ZrTiSi$_4$ (No. 38) by DFT (r2SCAN) → plasma frequency 2.82 eV, root-mean-square Fermi velocity 4.95 ×10⁵ m/s, interconnect figure of merit ρλ 31.6 ×10⁻¹⁶ Ω m², plasma frequency along the direction where it is lowest 1.99 eV, highest plasma frequency ω$_p$ in any direction 3.41 eV, ρ × λ (best axis) 22.1 ×10⁻¹⁶ Ω m²
Ba3P4O13 (P-1) by DFT (r2SCAN) → m$_e$* at 14° from b 0.49 m0, electron mass 3° off the ab-plane normal 0.50 m0, electron effective mass along a 0.58 m0